Calculated properties

| formula | functional | result |
|---|---|---|
| Al₃₆Ga₁₂N₄₈ doped with germanium | VASP (PBEsol, Makov-Payne) | energy depth of the (+/−) defect level -0.111 eV; optical ionisation energy 1.46 eV |
| Al₃₈Ga₁₀N₄₈ doped with germanium | VASP (PBEsol, Makov-Payne) | energy depth of the (+/−) defect level 0.0155 eV; defect correlation energy U 0.0721 eV; optical ionisation energy 1.58 eV |
| Ge impurity in Al₁₂Ga₃₆N₄₈ strained by +2% | VASP (PBEsol, Makov-Payne) | energy depth of the (+/−) defect level -1.03 eV; optical ionisation energy 0.0531 eV |
| Al₄₈N₄₈ doped with selenium | VASP (PBEsol, Makov-Payne) | energy depth of the (+/−) defect level -0.0913 eV; defect correlation energy U 0.359 eV; optical ionisation energy 0.608 eV |
| Sn in Al25Ga22In1N48 | Our DFT code (r²SCAN, Freysoldt) | energy depth of the (+/−) defect level -0.190 eV; defect correlation energy U 0.464 eV; optical ionisation energy 1.03 eV |
| Al₄₄Ga₄N₄₈ doped with sulfur | VASP (PBEsol, Makov-Payne) | energy depth of the (+/−) defect level -0.160 eV; defect correlation energy U 0.432 eV |
| Sn in Al28Ga20N48 | Our DFT code (r²SCAN, Freysoldt) | energy depth of the (+/−) defect level -0.0231 eV; optical ionisation energy 1.24 eV |
| Sn in Al24Ga24N48 | VASP (PBEsol, Makov-Payne) | energy depth of the (+/−) defect level -0.288 eV; defect correlation energy U 0.662 eV; optical ionisation energy 0.909 eV |
| Sn impurity in Al₂₀Ga₂₆B₂N₄₈ strained by −1.5% | Our DFT code (r²SCAN, Freysoldt) | energy depth of the (+/−) defect level -0.346 eV; defect correlation energy U 0.782 eV |
| Sn impurity in Al₃₈Ga₆In₄N₄₈ strained by −1% | VASP (PBEsol, Makov-Payne) | energy depth of the (+/−) defect level 0.00407 eV; defect correlation energy U 0.0819 eV; optical ionisation energy 1.39 eV |
| Se impurity in Al₁₈Ga₂₈B₂N₄₈ strained by −1% | VASP (PBEsol, Makov-Payne) | energy depth of the (+/−) defect level -0.350 eV; optical ionisation energy 0.408 eV |
| Al₃₆Ga₁₀B₂N₄₈ doped with germanium | Our DFT code (r²SCAN, Freysoldt) | energy depth of the (+/−) defect level -0.120 eV; defect correlation energy U 0.350 eV; optical ionisation energy 1.37 eV |